According to DD-PBE0, InAlPAs (R3m) (+3% biaxial strain in the (0001) plane) has a computed band-gap energy of 1.31 eV.

At the rVV10 level, Zr₃SSeTe₄ (#156) (+1% (0001) biaxial strain) shows a computed band-gap energy of 0.00 eV.

According to DFT (PBEsol), ordered Mg₀.₅Zn₀.₅S₀.₇₅Se₀.₂₅ (#6) has a computed band-gap energy of 2.21 eV.

At the HSE06 hybrid DFT level, Rb3AuI2 (I4/mmm) shows a computed band-gap energy of 3.53 eV.